monoclinic cesium scandium telluride CsSc10Te12 (P21/m, #11) by r2SCAN → bulk modulus K 34 GPa
Ca3TeO6 (Ia-3), no spin by r2SCAN+rVV10 → ρ_calc 4.14 g cm⁻³, cohesive energy per atom 5.20 eV/atom